Calculated properties

DFT (r2SCAN) predicts that interstitially incorporated C close to where the SiO2 film meets the 4H-SiC(11-20) substrate (0.9 Å into the 4H-SiC from interface 1, bonded to 1 C + 2 Si at charge +2, bonded to 1 C + 3 Si at charge -2) (remark: one site in one model; a lower state of another sort isn't counted; the defect moves or rebonds away from this site; not converged with the cell's size; the same calculation in HSE06 missed its lab check) has an effective correlation energy U_eff at charge state -1 of 0.00 eV. HSE06 (relaxed in HSE06) gives O interstitial defect in a low-density amorphous InGaZnO4 network (5.24 g cm⁻³) (site with a peroxide configuration at q = 0, O–Ga and O–Zn bonds of 1.89 and 2.11 Å on one O and 1.93 and 2.18 Å on the other, respectively) (remark: a learned potential made the glass; not checked against measurements, and a related check on crystals missed; one site in one model; a lower form of another sort isn't counted) an effective Hubbard correlation energy U of the defect of -1.62 eV.